{"compound": "Hg2SeTe", "space_group": "No. 122", "system": "Sb-for-Te substitution (Sb_Te), site fraction 1/8", "method": "TM", "remark": "doubtful: it includes the strain energy of another functional's geometry", "substitution energy [eV]": 0.95}
{"compound": "Sc4Pd2CuIn intermetallic", "space_group": "No. 166", "system": "(10-10) slab, 4.1 Å thick film", "method": "HSE12", "work function [eV]": 3.20}